indium gallium oxide (amorphous, 3 In per 1 Ga), In atom (bonded to 6 O; 2.76 Å from the defect) at interstitial H (charge -1; as a hydroxyl; nearest metals In at 2.6 Å, In at 2.8 Å, In at 2.8 Å, In at 2.9 Å and Ga at 3.0 Å) by LAK on r2SCAN geometries (remark: such values missed their lab check, which had only other elements; a learned potential made the glass; the structure isn't a minimum in HSE06; it may ionize in a larger cell; metals trap two of the electrons, and in HSE06 such forms are almost never as stable as charge +1; includes a lasting rearrangement of the glass) → ¹¹⁵In NQCC (C_Q) -153 MHz
missing oxygen atom in the amorphous Ga2O3 network, structure 5, 180 atoms per cell by DD-PBE0 + transition-state theory with r2SCAN prefactors (remark: a learned potential made the glass; not checked against measurements) → log10 of the defect diffusivity in cm²/s, charge +2, 100 °C -29.6, log10 of the defect diffusivity in cm²/s, charge +2, 200 °C -23.4, log10 of the defect diffusivity in cm²/s, charge +2, 300 °C -19.4, log10 of the defect diffusivity in cm²/s, charge +2, 400 °C -16.5
pristine Ru(0001), reaction EtI → I* + C2H5* (EtI = iodoethane), 1.01 nm² surface unit cell by r2SCAN+rVV10 (remark: not checked against measurements) → energy of the adsorbed products relative to the separated reactants -3.34 eV
4-layer stack of WSi2N4 in AbBcBbA BcCaCcB CaAbAaC AbBcBbA stacking, registry given bottom first, anions in caps by r2SCAN+rVV10 → unit-cell parameter frozen at the single-layer value 2.895 Å
cyclo[CH2CH2CH2CH2CH2CH2]* + * → cyclo[CH2CH2CH2CH2CH2CH]* + H* over Ir(211) by optB88-vdW//rev-vdW-DF2 (remark: the same calculation in rev-vdW-DF2 missed its lab check) → Ea from the adsorbed reactant 0.39 eV, apparent activation energy relative to the gas-phase reactant -0.52 eV
Sn6NiLu2 (Cmmm), after r2SCAN structural relaxation, unit cell with a < c < b by DFT (r2SCAN) → mean Fermi velocity vF 8.51 ×10⁵ m/s
the gas-phase abstraction TiCpCl3 + H → TiCpCl2 + HCl by ωB97M-V//ωB97X-D3(BJ) (remark: this method missed its lab check on activation energies) → enthalpy of the doublet transition state relative to the separated reactants at 298 K 27.4 kJ/mol
SiCl2 adsorbed on Si(100)-(2×1), with one H on each dimer atom, coverage 0.85 per nm², reacted: its Si on 2 Si, inserted into a surface bond, and in the surface 1 Si-Si bond opened by rev-vdW-DF2//r2SCAN+rVV10 (remark: not checked against measurements; other products may be lower) → E_ads for reactive adsorption from the gas phase (negative if exothermic) -0.67 eV